Simulation summary

## ZnCdMg2S4 (space group #121), Sb substituting for Cd, 1 in 5
hybrid DFT (HSE06) results
substitutional energy: 3.3 eV

## MnRh3Ga2 (space group P-3m1), (11-20) surface, 8.5 Å film
hybrid DFT (HSE06) results
DOS within ~0.2 eV of EF: 0.250 states/eV per atom
spin polarization near the Fermi level: -11.22 %
max. atomic spin moment ms: 4.390 μ_B

## gadolinium pyrogermanate(110) surface (space group #12), 11.1 Å film
SevenNet-0 (machine-learned potential) results
surface energy γ: 0.8 J/m²

## AlPtLi2(110) surface (space group #216), 6.4 Å film
HSE12s results
remark: doubtful: it includes the strain energy of another functional's geometry
surface energy γ: 1.1 J/m²

## Pt2Nb (space group #71), Ni substituting for Pt, 1 in 18
SevenNet-l3i5 (machine-learned potential) results
substitutional energy: 0.6 eV

## UPS (space group #129)
MS-PBEl results
DOS within ~0.4 eV of EF: 1.482 states/eV per atom
spin polarization near the Fermi level: 78.92 %
max. atomic spin moment ms: 2.108 μ_B
measured: ordered moment 1.6 μB (ZrSiS type, for U)

## tantalum disulfide (space group #166), Pt substituting for Ta, 1 in 8
hybrid DFT (HSE06) results
DOS within ~0.4 eV of EF: 0.387 states/eV per atom

## PdMoHf4(110) surface (space group #123), 11.7 Å film
MACE-MPA-0 (machine-learned potential) results
surface energy γ: 1.7 J/m²

## AlB2-type MgB2 (space group P6/mmm)
N12 results
DOS within ~0.4 eV of EF: 0.222 states/eV per atom

## AlIn4As2Sb3(100) surface (space group #44), 8.9 Å film
EV93 results
VBM depth below vacuum: 4.3 eV

## Pb3S2Se (space group #123), Sn substituting for Pb (next to 5 S and 1 Se), 1 in 12
DFT (r2SCAN) results
remark: doubtful: the cells may differ in a second way, such as a distortion that only some of them made, so their differences needn't come from the stated change
computed width of the largest electronic gap close to EF: 0.531 eV
computed HOMO-LUMO gap: 0.531 eV

## PtBa2(11-20) surface (space group #166), 11.3 Å film
DFT (r2SCAN) results
computed energy band gap: 0.0 eV

## MoV3(110) surface (space group #63), 9.8 Å film
DFT-PBEsol results
work function Φ: 4.1 eV

## Cs2As3 (space group #69)
DFT-PBEsol results
enthalpy of formation: -0.4 eV/atom

## Pd2GeSi (space group #4)
DFT (LDA) results
DOS within ~0.2 eV of EF: 0.293 states/eV per atom

## beta-zinc molybdate, Ge substituting for O (2-fold site), 6.25% Ge
hybrid DFT (HSE06) results
remark: doubtful: differences from other cells or methods may come from unequal k-meshes, smearings or other settings
max. atomic spin moment ms: 1.166 μ_B